Computed values

Q: What does MACE-MPA-0 (machine-learned potential) give for Nb2MnSi2 (space group P4/mbm, No. 127) (remark: not the ground state)?
A: The formation energy is -0.51 eV per atom.

Task: estimate the r2SCAN result for MnNiN2 (space group I-42d, No. 122).
Answer: formation energy -0.08 eV per atom

Q: What does HSE06 give for ordered Hf0.5Ti0.5Se2 (space group Pc, No. 7)?
A: The formation energy is -1.17 eV per atom.

Q: What does r2SCAN give for MgZn2WN4 (space group I-42m, No. 121)?
A: The formation energy is -0.63 eV per atom.

Q: What does HSE06 give for W2S5O (space group C2/m, No. 12) (remark: doubtful: it relaxed to a cell whose proportions differ from the given one's by over 8%)?
A: The formation energy is -0.34 eV per atom.

Task: estimate the LDA result for Li4BaBiSb (space group P2/m, No. 10) (remark: doubtful: it includes the strain energy of another functional's geometry).
Answer: formation energy -0.81 eV per atom

Task: estimate the r²SCAN+rVV10 result for Sc2Ga3AlN6 (space group Cmmm, No. 65) (remark: doubtful: it includes the strain energy of another functional's geometry).
Answer: formation energy -1.06 eV per atom

Task: estimate the LDA result for BeGaSiN3 (space group Cc, No. 9).
Answer: formation energy -1.21 eV per atom

Q: What does PBEsol give for ordered CdSe0.5S0.25Te0.25 (space group Cm, No. 8)?
A: The formation energy is -0.51 eV per atom.

Q: What does LDA give for BNbO4 (space group F-43m, No. 216) (remark: doubtful: it includes the strain energy of another functional's geometry)?
A: The formation energy is -2.69 eV per atom.

Task: estimate the rev-vdW-DF2 result for TaPt2 (space group I4/mmm, No. 139) (remark: doubtful: it includes the strain energy of another functional's geometry).
Answer: formation energy -0.75 eV per atom

Task: estimate the HSE06 result for Cu12InGaSn2 (space group P-6m2) (remark: doubtful: it includes the strain energy of another functional's geometry).
Answer: formation energy -0.06 eV per atom

Task: estimate the SevenNet-0 (machine-learned potential) result for ZrGe2N4 (space group Cc, No. 9).
Answer: formation energy -0.45 eV per atom

Task: estimate the r2SCAN result for Ti6CoCu5 (space group Cmm2).
Answer: formation energy -0.13 eV per atom

Task: estimate the BLYP result for AgBiF4 (space group I41md) (remark: doubtful: it includes the strain energy of another functional's geometry).
Answer: formation energy -2.02 eV per atom

Q: What does HSE06 give for Hf3Pt2Ag3 (space group P-62m, No. 189)?
A: The formation energy is -0.59 eV per atom.